Calculated properties

- amorphous HfO₂ with 6.7 OH/nm², reaction [C2H5O]* + Hf(NMe2)4 → NMe2* + [C2H5O]Hf(NMe2)3 (Hf(NMe2)4 = tetrakis(dimethylamido)hafnium) at a full inhibitor layer of ethanol (bound by EtOH + OH* → C2H5O* + H2O; 5.9 per nm²), A = 1.19 nm² per cell: optB88-vdW//r²SCAN+rVV10 (remark: not checked against measurements; one patch of a glass that a learned potential made) reaction energy before product desorption, relative to the separated reactants -0.54 eV, reaction energy between isolated reactants and isolated products 0.39 eV
- the reaction BBB* → B2* + B* on Si-terminated MnP-type RhSi(011) (axes b < a < c): RPBE//rev-vdW-DF2 (remark: not checked against measurements) ΔEr (each adsorbed species calculated separately) 0.77 eV
- CCHC* → CHC* + C* on Ir(111): optB88-vdW//rev-vdW-DF2 (remark: not checked against measurements) ΔEr (each adsorbed species calculated separately) 0.11 eV
- breakdown of CH₃CH already adsorbed on tungsten (110) into CH₃* and CH*: rev-vdW-DF2 (remark: not checked against measurements) ΔEr (each adsorbed species calculated separately) -1.00 eV
- decomposition of adsorbed Rh(CH₃CH(CH₂)CH₃)Cl₂ to adsorbed RhCl₂ and CH₃CH(CH₂)CH₃ species on the Al/Rh-terminated (110) surface of RhAl: optB88-vdW//rev-vdW-DF2 (remark: this method puts whole depositions too far uphill) ΔEr (each adsorbed species calculated separately) -0.14 eV
- SiH₃CH₃_ads → SiH₂CH₃_ads + H_ads on silicon-terminated CoSi₂(111): RPBE//rev-vdW-DF2 (remark: not checked against measurements) ΔEr (each adsorbed species calculated separately) -0.72 eV
- amorphous Hf₂Si₂O₅N₂ network, reaction Hf-N + HF → Hf-F + H-N of one molecule with one Hf-N bond, one typical bond, r = 2.21 Å, θ(Hf–N–X) = 99°/104°/120°, nearest neighbors of attacked Hf: 5 O and 1 N, of leaving N: 1 Si and 3 Hf: r²SCAN on r²SCAN+rVV10 geometries (remark: the same calculation in r2SCAN+rVV10 missed its lab check on reaction energies; a learned potential made the glass; other bonds change too; the search is unsure in glasses with a metal; the molecule splits at another bond first; the attacked bond doesn't fully break) reaction energy relative to the gas-phase molecule and the pristine glass (negative = exothermic) -0.51 eV
- the reaction CH3C(O)CHC(CH2)O* → CH3CCHC(CH2)O* + O* on Sc/Si-terminated ScSi(010) (axes c < a < b): r²SCAN+rVV10//rev-vdW-DF2 (remark: not checked against measurements; the program warned about an electronic state) ΔEr (each adsorbed species calculated separately) 0.15 eV
- decomposition of chemisorbed or physisorbed CH₃CHCH to surface-bound CH₂CHCH and H on Hf/N-terminated HfN(100): RPBE//rev-vdW-DF2 (remark: not checked against measurements; the program warned about an electronic state) ΔEr (each adsorbed species calculated separately) -0.04 eV
- conversion of surface-bound RuCl(CO)₃ and AlH₃Cl into surface-bound RuHCl(CO)₃ and AlH₂Cl on Ru(0001): rev-vdW-DF2 (remark: this method puts whole depositions too far uphill; a ligand is bound by another atom than usual) ΔEr (each adsorbed species calculated separately) 0.57 eV
- amorphous Ta₂O₅ with 4.7 OH/nm², reaction Ru(tmm)(CO)3 → Ru(tmm)(CO)2* + CO (Ru(tmm)(CO)3 = tricarbonyl(trimethylenemethane)ruthenium) at a full inhibitor layer of trimethoxy(propyl)silane (bound by Si(nPr)(OMe)3 + H* → SiC5H13O2* + CH4O; 1.6 per nm²), less one molecule per cell,, A = 1.27 nm² per cell: r²SCAN+rVV10 (remark: not checked against measurements; one patch of a glass that a learned potential made; the slab has a lower form) reaction energy before product desorption, relative to the separated reactants 0.59 eV, reaction energy between isolated reactants and isolated products 0.81 eV
- cleavage of SiH₃N(CH₃)₂* into N(CH₃)₂* and SiH₃* on PtSi(011) terminated by Si (axis convention b < a < c): RPBE//rev-vdW-DF2 (remark: not checked against measurements) ΔEr (each adsorbed species calculated separately) -1.00 eV
- H-covered Si(001)-2×1, with its top layer of Ge, reaction H* + H* → H2(g) (recombinative desorption) at neighbouring atoms of two dimers in one row (Ge-H and Ge-H), 2.36 nm² cell: r²SCAN+rVV10 (remark: not checked against measurements) reaction energy to the separated products 1.73 eV, reaction energy to the adsorbed products, before desorption 1.67 eV, desorption energy of the gas-phase product 0.05 eV
- reaction CH* → C* + H* on Si-terminated IrSi(011) (axes b < a < c): RPBE//rev-vdW-DF2 (remark: not checked against measurements) ΔEr (each adsorbed species calculated separately) 0.65 eV
- the reaction WF6* + Si* → WF5* + SiF* on Si-terminated tetragonal WSi2(112): RPBE//rev-vdW-DF2 (remark: this method puts whole depositions too far uphill; the surface itself rearranges) ΔEr (each adsorbed species calculated separately) -0.40 eV
- amorphous SiO2 with 4.1 Si-CH3 per nm², etch step (*O)2Si(CH3)2 + HF(g) + H2O(g) → (*O)2SiF(CH3) + CH4(g) + H2O(g) (HF replacing CH3, with H2O as the proton's relay), at the Si that starts bonded to O at 1.64, O at 1.65, C at 1.84 and C at 1.85 Å, whose 1.85 Å bond breaks, 1.45 nm² cell: HSE06-D3(BJ)//r²SCAN+rVV10 (remark: not checked against measurements; may include the release of crowding strain; one patch of a glass that a learned potential made; one site of one small amorphous model) ΔE_rxn with reactants and products at infinite separation -1.50 eV, reaction energy from separated reactants to adsorbed products -1.99 eV